First-principles data

Calculations on the band of the symmetric N-H stretch of hydrogen-bonded NH2 bonded to Si (one mode per cell) at the reacting site after the step N-H* + Hf(NMe2)4 → N-Hf(NMe2)3* + HNMe2 on a-Si3N4 surface (4.3 NH2 nm⁻², 4.3 NH nm⁻²) (supercell cross-section 1.2 nm²) with r²SCAN+rVV10 (remark: one small patch, and a learned potential made the glass; the product may have lower forms) yield an average length of the stretching bonds of 1.009 Å, a Cartesian interatomic force constant along the bond of 42.5 eV/Å² and a H-bond length d(H···N) of 2.17 Å.
Calculations on the dissociation of adsorbed (CH3)3CNH2 into adsorbed (CH3)3CNH and H on C6H6-precovered Mo(110) (1.7 C6H6 per nm²) (cell cross-section 1.75 nm^2) with harmonic transition-state theory on r²SCAN+rVV10//rev-vdW-DF2 (remark: the same calculation in rev-vdW-DF2 missed its lab check on clean surfaces' barriers; any barrier to entering the layer is left out; may be too fast, as any rise to the separated fragments isn't counted) yield a log10 of the reactive sticking probability at 300 °C, assuming no blocking by the layer of 0.0.